At the transition-state theory on ωB97M-V//r2SCAN+rVV10 level, the reaction Si3H8(g) → SiH(SiH3)2* + H* (dissociative adsorption; SiH(SiH3)2 goes to the Ge atom and H to the Si atom) at the two atoms of one dimer (bare Si and bare Ge) on otherwise H-covered Si(001)-2×1 (2.36 nm² cell) (remark: r2SCAN+rVV10 missed its lab check on barriers) shows a log10 of the number of barrier crossings per second per free site from the gas at 1 Torr, 400 °C of 2.3, a log10 of the number of barrier crossings per second per free site from the gas at 1 Torr, 600 °C of 2.0, a log10 of the number of barrier crossings per second per free site from the gas at 1 Torr, 800 °C of 1.8, a log10 of the number of barrier crossings per second per free site from the gas at 1 Torr, 1000 °C of 1.7, a log10 of the rate constant in s⁻¹ from the adsorbed state at 400 °C of 9.0 and a log10 of the rate constant in s⁻¹ from the adsorbed state at 600 °C of 9.8. According to transition-state theory on rev-vdW-DF2//r2SCAN+rVV10, the etch step (*O)3Si(OCH3) + H2O(g) → (*O)3Si(OH) + CH3OH(g) (H2O replacing OCH3) on α-cristobalite SiO$_2$(101) surface with 4.9 single silanols/nm² (in-plane cell area of 1.63 nm²) (remark: r2SCAN+rVV10 missed its lab check on barriers) has a decadic logarithm of the barrier-crossing frequency per vacant site in s⁻¹ from the gas at 1 Torr and 25 °C of -13.2, a decadic logarithm of the barrier-crossing frequency per vacant site in s⁻¹ from the gas at 1 Torr and 250 °C of -6.9, a decadic logarithm of the barrier-crossing frequency per vacant site in s⁻¹ from the gas at 1 Torr and 600 °C of -3.4, a log10 of the rate constant in s⁻¹ for reaction from the adsorbed state at 25 °C of -12.5, a log10 of the rate constant in s⁻¹ for reaction from the adsorbed state at 250 °C of -1.9 and a log10 of the rate constant in s⁻¹ for reaction from the adsorbed state at 600 °C of 3.6. According to transition-state theory on HSE06-D3(BJ)//r2SCAN+rVV10, the reaction SiHCl3(g) → SiHCl2* + Cl* (dissociative adsorption) at the two atoms of one dimer (bare Si and bare Si) on Si(001)-2×1 with H background coverage around the reaction site and one Ga atom just beneath that site (surface supercell of 2.36 nm²) (remark: r2SCAN+rVV10 missed its lab check on barriers) has a log10 of the number of barrier crossings per second per free site from the gas at 1 Torr, 400 °C of 0.9, a log10 of the number of barrier crossings per second per free site from the gas at 1 Torr, 600 °C of 1.1, a log10 of the number of barrier crossings per second per free site from the gas at 1 Torr, 800 °C of 1.2, a log10 of the number of barrier crossings per second per free site from the gas at 1 Torr, 1000 °C of 1.4, a log10 of the rate constant in s⁻¹ from the adsorbed state at 400 °C of 8.1 and a log10 of the rate constant in s⁻¹ from the adsorbed state at 600 °C of 9.0. At the transition-state theory on ωB97M-V//r2SCAN+rVV10 with a CCSD(T) cluster correction level, the etch step (*Ge)2(*GeH)SiH + HCl(g) → (*Ge)2SiHCl + *GeH2 (HCl breaking the Si-Ge dimer bond; Ge in place of three of the site's Si neighbours) on Si(100)-(2×1) surface with every surface dimer terminated by one H per atom (cell area 1.18 nm²) (remark: r2SCAN+rVV10 missed its lab check on barriers) shows a common logarithm of the reaction frequency per free site in s⁻¹ at 25 °C, gas supplied at 1 Torr of -21.5, a common logarithm of the reaction frequency per free site in s⁻¹ at 250 °C, gas supplied at 1 Torr of -10.9, a common logarithm of the reaction frequency per free site in s⁻¹ at 600 °C, gas supplied at 1 Torr of -5.2 and a log10 of the rate constant (s⁻¹) from the adsorbed state at 25 °C of -15.6. At the transition-state theory on HSE06-D3(BJ)//r2SCAN+rVV10 level, the ligand transfer F* + Zn(CH3)2 → CH3* + ZnF(CH3), which hands CH3 to a top Zn atom (originally bonded to 4 F and 1 O) on fluorinated wurtzite ZnO(10$\bar{1}$0) with 11.9 F/nm² (cell area 1.34 nm²) (remark: r2SCAN+rVV10 missed its lab check on barriers; other bonds change too; the products lie above the transition state; the surface is metastable, as it has a lower form) shows a common logarithm of the reaction frequency per free site in s⁻¹ at 150 °C, gas supplied at 1 Torr of 4.1, a common logarithm of the reaction frequency per free site in s⁻¹ at 250 °C, gas supplied at 1 Torr of 3.6, a common logarithm of the reaction frequency per free site in s⁻¹ at 350 °C, gas supplied at 1 Torr of 3.3, a log10 of the rate constant (s⁻¹) from an intermediate at 150 °C of 7.2, a log10 of the rate constant (s⁻¹) from an intermediate at 250 °C of 8.2 and a log10 of the rate constant (s⁻¹) from an intermediate at 350 °C of 8.9. At the transition-state theory on rev-vdW-DF2//r2SCAN+rVV10 level, the reaction C2H2(g) → C2H2* (addition to dangling bonds; one C atom bonds to each site) at neighbouring atoms of two dimers in one row (bare Ge and bare Ge) on clean Ge(001)-(2×1) (surface supercell of 2.56 nm²) (remark: r2SCAN+rVV10 missed its lab check on barriers) shows a log10 of the number of barrier crossings per second per free site from the gas at 1 Torr, 300 °C of -1.0, a log10 of the number of barrier crossings per second per free site from the gas at 1 Torr, 400 °C of -0.5, a log10 of the number of barrier crossings per second per free site from the gas at 1 Torr, 500 °C of -0.2, a log10 of the rate constant in s⁻¹ from the adsorbed state at 300 °C of 5.1, a log10 of the rate constant in s⁻¹ from the adsorbed state at 400 °C of 6.0 and a log10 of the rate constant in s⁻¹ from the adsorbed state at 500 °C of 6.7. According to transition-state theory on rev-vdW-DF2//r2SCAN+rVV10, the etch step *HfCl3 + HCl(g) → *HfCl3-Cl + H (on 1 O) (HCl splitting its H-Cl bond) on monoclinic HfO$_2$($\bar{1}$11) after chlorination, carrying 2.3 terminal Cl/nm² and 6.9 bridging Cl/nm² (cell area 1.31 nm²) (remark: not checked against measurements; includes the strain of a crowded layer) has a common logarithm of the reaction frequency per free site in s⁻¹ at 25 °C, gas supplied at 1 Torr of -17.4, a common logarithm of the reaction frequency per free site in s⁻¹ at 250 °C, gas supplied at 1 Torr of -9.0, a common logarithm of the reaction frequency per free site in s⁻¹ at 600 °C, gas supplied at 1 Torr of -4.4, a log10 of the rate constant (s⁻¹) from the adsorbed state at 25 °C of -11.9 and a log10 of the rate constant (s⁻¹) from the adsorbed state at 250 °C of -2.0. At the transition-state theory on rev-vdW-DF2//r2SCAN+rVV10 level, the reaction N-H* + Si2Cl6 → N-SiCl3* + SiHCl3 (first ligand exchange; SiCl3 = trichlorosilyl) on β-Si$_3$N$_4$(0001) bearing 6.0 NH$_2$ groups and 6.0 NH groups per nm² (surface supercell of 1.50 nm²) (remark: r2SCAN+rVV10 missed its lab check on barriers; a higher saddle may lie on the way) shows a log10 of the number of barrier crossings per second per free site from the gas at 1 Torr, 100 °C of -6.3, a log10 of the number of barrier crossings per second per free site from the gas at 1 Torr, 200 °C of -5.0, a log10 of the number of barrier crossings per second per free site from the gas at 1 Torr, 300 °C of -4.1 and a log10 of the number of barrier crossings per second per free site from the gas at 1 Torr, 400 °C of -3.5. At the transition-state theory on ωB97M-V//r2SCAN+rVV10 level, the reaction C3H8(g) → CH(CH3)2* + H* (dissociative adsorption; CH(CH3)2 goes to the Ga atom and H to the N atom) at two bonded surface atoms (bare Ga and bare N) on adsorbate-free GaN(10$\bar{1}$0) (surface supercell of 1.32 nm²) (remark: r2SCAN+rVV10 missed its lab check on barriers) shows a log10 of the number of barrier crossings per second per free site from the gas at 1 Torr, 700 °C of -1.9, a log10 of the number of barrier crossings per second per free site from the gas at 1 Torr, 900 °C of -1.1, a log10 of the number of barrier crossings per second per free site from the gas at 1 Torr, 1100 °C of -0.6, a log10 of the rate constant in s⁻¹ from the adsorbed state at 700 °C of 6.3, a log10 of the rate constant in s⁻¹ from the adsorbed state at 900 °C of 7.4 and a log10 of the rate constant in s⁻¹ from the adsorbed state at 1100 °C of 8.2. At the transition-state theory on RPBE//r2SCAN+rVV10 level, the reaction MoO2Cl2 → MoO2Cl* + Cl* (dissociative adsorption) on bare Ag(111) (1.15 nm² cell) (remark: r2SCAN+rVV10 missed its lab check on barriers; the saddle may be that of another motion) shows a log10 of the number of barrier crossings per second per free site from the gas at 1 Torr, 300 °C of -6.0 and a log10 of the number of barrier crossings per second per free site from the gas at 1 Torr, 400 °C of -4.9. At the transition-state theory on RPBE//r2SCAN+rVV10 level, the reaction NH3(g) → NH2* + H* (dissociative adsorption; NH2 goes to the Si atom and H to the C atom) at two bonded surface atoms (bare Si and bare C) on otherwise H-covered 4H-SiC(11$\bar{2}$0) (surface supercell of 1.07 nm²) (remark: r2SCAN+rVV10 missed its lab check on barriers) shows a log10 of the number of barrier crossings per second per free site from the gas at 1 Torr, 1600 °C of 3.1, a log10 of the rate constant in s⁻¹ from the adsorbed state at 1100 °C of 11.5, a log10 of the rate constant in s⁻¹ from the adsorbed state at 1350 °C of 11.7 and a log10 of the rate constant in s⁻¹ from the adsorbed state at 1600 °C of 11.9. According to transition-state theory on RPBE//r2SCAN+rVV10, the etch step CH3Cl(g) → CH3 (on 1 O) + Cl (on 1 Zr) (CH3Cl breaking its C-Cl bond) on clean m-ZrO$_2$($\bar{1}$11) (cell area 1.33 nm²) (remark: not checked against measurements) has a common logarithm of the reaction frequency per free site in s⁻¹ at 25 °C, gas supplied at 1 Torr of -25.0, a common logarithm of the reaction frequency per free site in s⁻¹ at 250 °C, gas supplied at 1 Torr of -13.5 and a common logarithm of the reaction frequency per free site in s⁻¹ at 600 °C, gas supplied at 1 Torr of -7.2. According to transition-state theory on r2SCAN+rVV10, the reaction In(CH3)3(g) → In(CH3)2* + CH3* (dissociative adsorption) at the two atoms of one dimer (bare As and bare As) on clean GaAs(001) beta2(2x4) (top-layer dimer, 2.55 nm² cell) (remark: this method missed its lab check on barriers) has a log10 of the number of barrier crossings per second per free site from the gas at 1 Torr, 400 °C of -3.2, a log10 of the number of barrier crossings per second per free site from the gas at 1 Torr, 550 °C of -2.4, a log10 of the number of barrier crossings per second per free site from the gas at 1 Torr, 700 °C of -1.9, a log10 of the rate constant in s⁻¹ from the adsorbed state at 400 °C of 4.2, a log10 of the rate constant in s⁻¹ from the adsorbed state at 550 °C of 5.8 and a log10 of the rate constant in s⁻¹ from the adsorbed state at 700 °C of 6.9. At the transition-state theory on HSE06-D3(BJ)//r2SCAN+rVV10 level, the reaction SiH3CH3(g) → SiH2CH3* + H* (dissociative adsorption) at the two atoms of one dimer (bare Ge and bare Ge) on clean Si0.75Ge0.25(001)-2×1, strained to the lattice of Si (−1.0%) (2.36 nm² cell) (remark: r2SCAN+rVV10 missed its lab check on barriers; one random arrangement of the alloy) shows a log10 of the number of barrier crossings per second per free site from the gas at 1 Torr, 400 °C of 1.3, a log10 of the number of barrier crossings per second per free site from the gas at 1 Torr, 600 °C of 1.6, a log10 of the number of barrier crossings per second per free site from the gas at 1 Torr, 800 °C of 1.7, a log10 of the number of barrier crossings per second per free site from the gas at 1 Torr, 1000 °C of 1.9, a log10 of the rate constant in s⁻¹ from the adsorbed state at 400 °C of 7.3 and a log10 of the rate constant in s⁻¹ from the adsorbed state at 600 °C of 8.5. At the transition-state theory on RPBE//r2SCAN+rVV10 level, the reaction S-H* + MoO2Cl2 → S-MoO2Cl* + HCl (first ligand exchange) on zinc-blende ZnS(110), with one H2S for each top Zn, a third of them split into SH and H (surface supercell of 1.22 nm²) (remark: r2SCAN+rVV10 missed its lab check on barriers; the reference surface relaxed to a lower form) shows a log10 of the number of barrier crossings per second per free site from the gas at 1 Torr, 100 °C of -12.1, a log10 of the number of barrier crossings per second per free site from the gas at 1 Torr, 200 °C of -9.4, a log10 of the number of barrier crossings per second per free site from the gas at 1 Torr, 300 °C of -7.7 and a log10 of the number of barrier crossings per second per free site from the gas at 1 Torr, 400 °C of -6.4. According to transition-state theory on ωB97M-V//r2SCAN+rVV10, the ligand transfer F* + HI → I* + HF, which hands I to a top Al atom (originally bonded to 3 O and 3 F) on fluorinated α-Al$_2$O$_3$(0001) with 15.3×10¹⁴ F/cm² (cell area 1.37 nm²) (remark: r2SCAN+rVV10 missed its lab check on barriers; a lower path may exist) has a common logarithm of the reaction frequency per free site in s⁻¹ at 150 °C, gas supplied at 1 Torr of -40.4, a common logarithm of the reaction frequency per free site in s⁻¹ at 250 °C, gas supplied at 1 Torr of -32.1, a common logarithm of the reaction frequency per free site in s⁻¹ at 350 °C, gas supplied at 1 Torr of -26.4, a log10 of the rate constant (s⁻¹) from the adsorbed state at 150 °C of -32.7 and a log10 of the rate constant (s⁻¹) from the adsorbed state at 250 °C of -24.1. According to transition-state theory on HSE06-D3(BJ)//r2SCAN+rVV10, the ligand transfer F* + SiCl4 → Cl* + SiFCl3, which hands Cl to a top Ca atom (originally bonded to 7 F) on (111) surface of CaF$_2$ (cell area 1.52 nm²) (remark: r2SCAN+rVV10 missed its lab check on barriers) has a common logarithm of the reaction frequency per free site in s⁻¹ at 150 °C, gas supplied at 1 Torr of 3.5, a common logarithm of the reaction frequency per free site in s⁻¹ at 250 °C, gas supplied at 1 Torr of 3.1, a common logarithm of the reaction frequency per free site in s⁻¹ at 350 °C, gas supplied at 1 Torr of 2.8, a log10 of the rate constant (s⁻¹) from the adsorbed state at 150 °C of 8.0, a log10 of the rate constant (s⁻¹) from the adsorbed state at 250 °C of 8.9 and a log10 of the rate constant (s⁻¹) from the adsorbed state at 350 °C of 9.5.